{"compound": "TlSO₃F", "space_group": "Pnma", "method": "r2SCAN meta-GGA", "thallium 6s occupation number per atom": 1.9, "centroid of the occupied Tl 6s PDOS (E_VBM = 0) [eV]": -1.59, "thallium 6p occupation number per atom": 0.4, "centroid of the occupied Tl 6p PDOS (E_VBM = 0) [eV]": -3.97, "sulfur 3p occupation number per atom": 1.3, "centroid of the occupied S 3p PDOS (E_VBM = 0) [eV]": -6.02}